DFT results

Crystal; Space group; System; experiment; Theory; Remark; Calculated bandgap [eV]
Hg8Pt; I4/mmm; -; -; r2SCAN+SOC; -; 0.0
Mo3Te4; R-3; uniaxial strain ε = +1% along [0001]; unstrained Mo3Te4 (hR15, R-3): band gap = 0 eV (a metal, no gap); HSE; -; 0.0
KCsS; Pnma; -; -; DD-PBE0; -; 4.2
MnOF; P41212; -; -; HSEsol; not the ground state; 2.1